DFT results

| crystal | space group | system | theory | remark | result |
|---|---|---|---|---|---|
| a-InGaZnO (In:Ga:Zn = 10:1:1) | - | O atom (bonded to 2 In and 1 Ga at 1.85 to 2.15 Å), melt-quench model no. 4, without defects | r2SCAN with semicore states | such values missed their lab check; a learned potential made the glass | ¹⁷O C_Q 4.61 MHz |
| Si(111) surface with each outermost Si atom capped by one H atom | - | O atom (bonded to Ru, and to Si of the surface; one of 2 alike) of intact adsorbed RuO4, adsorbed at an areal density of 0.87/nm² | r2SCAN ΔSCF on r2SCAN+rVV10 geometries | not checked against measurements; at best metastable, as a reacted form is lower; a bond of the surface opens; less sure, as electrons probably drifted into a level that the hole pulls down | O 1s core-electron binding energy shift (ΔCEBE) relative to O bound to Ru in an isolated RuO₄ molecule -3.63 eV; final-state relaxation contribution to the O 1s chemical shift from oxygen bonded to ruthenium in the free RuO₄ molecule -1.71 eV |
| an adlayer of C6H6 on Al-terminated Al3Ti(110) | - | 1.4 nm² cell | r2SCAN+rVV10//rev-vdW-DF2 | not checked against measurements; the surface itself rearranges; at best metastable in rev-vdW-DF2; a forced packing, past saturation | average adsorption energy per adsorbate at a coverage of 4.3 nm⁻² (negative if bound) 1.28 eV |
| c-C5H5(a) → c-[CCHCHCHCH](a) + H(a) on W(110) | - | - | rev-vdW-DF2 | not checked against measurements | ΔEr (each adsorbed species calculated separately) -0.29 eV |
| initially pristine wurtzite-phase ZnO (101̄0) after 1 O → 2 Cl exchange at 3.0 O per nm² | - | reaction O(surface) + 2 HCl(g) → 2 Cl(surface) + H2O(g), 1.34 nm^2 surface supercell | r2SCAN+rVV10 | not checked against measurements; a rebuilt layer, which a real surface needn't reach | cumulative average reaction energy up to this coverage, starting from zero -2.59 eV; incremental reaction energy, averaged from 1.5 per nm² up to this coverage -2.67 eV |
| non-crystalline Al₂O₃ with 7.2 surface OH groups per square nanometer | - | reaction O-[C4H12NSi]* + MoOCl4 → O-MoOCl3* + [C4H12NSi]Cl at a full inhibitor layer of bis(dimethylamino)dimethylsilane (bound by SiMe2(NMe2)2 + H* → SiC4H12N* + C2H7N; 1.8 per nm²), less one molecule per cell,, lateral cell area 1.11 nm², under 10 Pa of gas | transition-state theory on rev-vdW-DF2//r2SCAN+rVV10 | not checked against measurements; an unconfirmed saddle; one patch of a glass that a learned potential made; other bonds change too; the slab has a lower form; with estimated vibrations | log10[k(400 °C)/s⁻¹] for the adsorbed precursor state reacting 9.9 |
| a free-standing (001) film of 6 cation layers cut from anatase (I41/amd) TiO2 | - | 2×2 cell, with 6 HF taken up on each face per 57 Å² cell | r2SCAN+rVV10 | not checked against measurements | mean cation–fluorine bond length for 1-fold coordinated surface fluorine 1.84 Å; mean QTAIM charge of surface fluorine bonded to 1 cation -0.69 e; average metal–fluorine bond distance for surface F bonded to 2 cations 1.93 Å; mean QTAIM charge of surface F with 2 nearest-neighbour cations -0.72 e; average metal–oxygen bond distance for surface O bonded to 2 cations 1.80 Å; mean QTAIM charge of surface O with 2 nearest-neighbour cations -1.07 e |
| Si0.5Ge0.5(100)-(2×1), with one Cl on each dimer atom | - | reaction Cl* + AsH3 → AsH2* + HCl, 1.22 nm² cell, gas at 10 Pa | transition-state theory on rev-vdW-DF2//r2SCAN+rVV10 | this method missed its lab check on sticking probabilities; one random arrangement of the alloy | log10 of the net rate per site in s⁻¹ at 150 °C, ignoring competing reactions -9.3; log10 of the net rate per site in s⁻¹ at 250 °C, ignoring competing reactions -7.3; log10 of the net rate per site in s⁻¹ at 350 °C, ignoring competing reactions -5.9; log10 of the net rate per site in s⁻¹ at 450 °C, ignoring competing reactions -4.9 |
| atomic F adsorbed on 4H-SiC(0001), with one OH on each top Si atom | - | coverage 1.02 per nm² | r2SCAN+rVV10 | a self-trapped state could be lower; the gap nearly closes, so it's sensitive to the cell and method; an idealized termination | net QTAIM charge of the adsorbate -0.78 e; vacuum-level change caused by the adsorbate 1.31 eV; absolute value of the Hirshfeld magnetic moment on the adsorbate 0.00 μ_B |
| Pt7Cu | Fm-3m | (110) top surface, current in that plane and perpendicular to [1-10], single crystal with fully diffuse surfaces | r2SCAN + a Boltzmann size-effect model | not checked against measurements; its bulk resistivity comes from a calculation that missed its lab check | ρ(295 K) of a square wire, w = h = 5 nm 23.2 μΩ cm; ρ(295 K) of a square wire, w = h = 10 nm 16.6 μΩ cm; ρ(295 K) of a square wire, w = h = 20 nm 13.1 μΩ cm |
| Al(111) + 3.6 Cl nm⁻² (terrace) | - | etch step *AlCl + *Cl → AlCl2(g) (the Al is an adatom, and takes Cl from the terrace), 1.10 nm^2 surface supercell | r2SCAN+rVV10 | not checked against measurements; another form of the site takes a further ligand with no barrier; other bonds change too | reaction energy with the adsorbed products as the final state -0.59 eV |
| CHF₃ on amorphous SiO₂ with 4.1 OH/nm² | - | intact molecule, surface coverage 0.69 nm^-2 | r2SCAN+rVV10 | one small patch, and a learned potential made the glass; the surface is metastable, as it has a lower form | net QTAIM charge of the adsorbate -0.02 e; vacuum-level change caused by the adsorbate -0.10 eV |
| amorphous HfF4 | - | reaction HfBr4* → Hf vacancy + HfBr4(g) at a top Hf atom (originally bonded to 6 F), 1.39 nm² cell | r2SCAN+rVV10 | not checked against measurements; a state may be metastable; one site of one small amorphous model | energy to desorb the etch product 1.94 eV |
| Al₃Sc | #221 | N hopping between interstitial positions | r2SCAN+rVV10 on rescaled r2SCAN geometries | not checked against measurements | 3D migration energy barrier Em without zero-point correction 1.10 eV; migration energy Em for three-dimensional diffusion including r2SCAN ZPE 1.09 eV |
| CH3C(CH2)O adsorbed on N/Ti-terminated TiN(100) | - | - | r2SCAN+rVV10//rev-vdW-DF2 | the same calculation in rev-vdW-DF2 missed its lab check | formation energy taking CH₄(g), H₂O(g) and H₂(g) as reference states 1.82 eV |
| amorphous GaZnO_x (Ga/Zn = 5/1) | - | O atom (bonded to 3 Ga; 3.75 Å from the defect) at interstitial H (charge -1; as a hydroxyl; nearest metals Ga at 2.3 Å, Zn at 2.4 Å, Ga at 2.5 Å, Ga at 2.6 Å and Ga at 2.7 Å) | LAK on r2SCAN geometries | such values missed their lab check; a learned potential made the glass; metals trap two of the electrons, and in HSE06 such forms are almost never as stable as charge +1; includes a lasting rearrangement of the glass | ¹⁷O C_Q 6.04 MHz |
| vacuum-separated HfO₂ (111) slab containing 5 cation planes and constructed from the non-centrosymmetric orthorhombic structure (space group Pca2_1) | - | polar axis [001], NH occupying surface O sites at a coverage of 4 per 45 Å² on each face | r2SCAN+rVV10 | not checked against measurements | expansion (+) or contraction (−) of the 1–2 cation layer spacing relative to bulk (numbering starts at the face the polarization points toward) -0.3 %; expansion (+) or contraction (−) of the 2–3 cation layer spacing relative to bulk (numbering starts at the face the polarization points toward) 0.9 %; expansion (+) or contraction (−) of the 3–4 cation layer spacing relative to bulk (numbering starts at the face the polarization points toward) 0.7 %; expansion (+) or contraction (−) of the 4–5 cation layer spacing relative to bulk (numbering starts at the face the polarization points toward) -1.5 % |
| Pca2₁ Hf₀.₅Zr₀.₅O₂ with 12.5% V on cation sites and 6.25% N on anion sites | - | cell relaxed to zero stress, single Hf₁₄Zr₁₄V₄O₆₀N₄ SQS, all units switched together via the tetragonal structure | HSE06 on r2SCAN+rVV10 geometries | not checked against measurements; the tetragonal structure is distorted | energy barrier for polarization reversal 77.8 meV per formula unit |
| rutile SnO₂ | #136 | substitutional Ga on the Sn site paired with substitutional Ta on the Sn site, charge 0, atom: Ta with 6 O at 1.93 to 2.06 Å, part of the defect | HSE06 ΔSCF on r2SCAN geometries | such values missed their lab check, which had only other elements; the frozen core may make Ta's shifts 10 to 20% too large | ΔEB(Ta 4f) relative to Ta_Sn (q = +1) -0.57 eV |
| Ta₆Zn₇ | #166 | after r2SCAN structural relaxation | DFT-HSE06 | - | areal ballistic conductance for transport normal to the (0001) plane 0.295 ×10¹⁵ S/m²; areal ballistic conductance for transport normal to the (101̄0) plane 0.183 ×10¹⁵ S/m²; areal ballistic conductance for transport normal to the (112̄0) plane 0.182 ×10¹⁵ S/m²; areal ballistic conductance for transport normal to the (101̄1) plane 0.187 ×10¹⁵ S/m² |
| the reaction Pt(Cp)* → Pt* + (Cp)* on Si-terminated PtSi(011) (axes b < a < c) | - | - | r2SCAN+rVV10//rev-vdW-DF2 | the same calculation in rev-vdW-DF2 missed its lab check; the saddle has no imaginary mode on a rigid slab | Ea from the adsorbed reactant 0.86 eV |
| gas-phase dissociation GaMe2(OH)⁺ → GaMe2⁺ + OH | - | - | ωB97M-V//ωB97X-D3(BJ) | not checked against measurements | dissociation energy at 0 K 1.39 eV |
| CF₃ on unpassivated, bare Cu(111) | - | intact molecule, surface coverage 1.14 nm^-2 | r2SCAN+rVV10 | - | net QTAIM charge of the adsorbate -0.49 e; work function change upon adsorption 0.54 eV; absolute value of the Hirshfeld magnetic moment on the adsorbate 0.00 μ_B |
| thermal ALD of NiSi2 on Si-terminated NiSi2(111) from Ni(CH2CHCH2)2, then SiH4, then H2 | - | doses: 10 Pa for 2 s then 100 Pa for 10 s then 100 Pa for 10 s, with 5 s purges | a mean-field microkinetic model on r2SCAN+rVV10//rev-vdW-DF2 (worse than guessing on published processes) | this model missed its lab check; growth from the precursor alone may be false; the model has no sink for the precursor's carbon, so any that stays limits growth; saturation is unsure, as dense layers rebuild the surface; unlimited, CVD-like growth from an endless supply of gas, off the film's composition, with solid C favoured | net areal density of Ni atoms added per cycle at 300 °C 9.5 atoms/nm²; net areal density of Si atoms added per cycle at 300 °C 3.7 atoms/nm²; net areal density of Ni atoms added per cycle at 400 °C 250 atoms/nm²; net areal density of Si atoms added per cycle at 400 °C 27 atoms/nm² |